ZrTe2 (zirconium ditelluride), free-standing 2D crystal by optB88-vdW -> work function 4.99 eV
BeSiCS, free-standing 2D crystal, two layers, turned 180°, S over C by PBE+D3(BJ) (remark: doubtful) -> work function 4.88 eV
GeBiSbTe4, free-standing 2D crystal, two layers, parallel, Te over Ge by DFT (LDA) (remark: doubtful) -> work function 5.41 eV
TaS2 (tantalum(IV) sulfide), free-standing 2D crystal, two layers, turned 180°, S over S by DFT (LDA) -> work function 5.17 eV
SiTe2 (silicon ditelluride), free-standing 2D crystal, two layers, parallel, Te over a deeper Te by DFT-PBEsol -> work function 4.82 eV
FeBr2 (ferrous bromide), free-standing 2D crystal, two layers, parallel, Br over Fe by DFT-PBE -> work function 5.10 eV
SnTe2 (tin ditelluride), free-standing 2D crystal by RPBE+D3 -> work function 5.05 eV
TaSe2 (tantalum diselenide), free-standing 2D crystal by PBE+D3(BJ) -> work function 5.36 eV
C (carbon), free-standing 2D crystal by DFT-HSE06 (remark: doubtful) -> work function 4.31 eV
NbS2 (niobium disulphide), free-standing 2D crystal, two layers, turned 180°, S over a hollow by DFT (LDA) -> work function 6.34 eV
Cr2S2Se, free-standing 2D crystal, two layers, parallel, S over S by PBE+D3(BJ) -> work function 5.03 eV
CuAl2S4, free-standing 2D crystal, two layers, parallel, S over S by PBE+D3(BJ) (remark: doubtful) -> work function 6.61 eV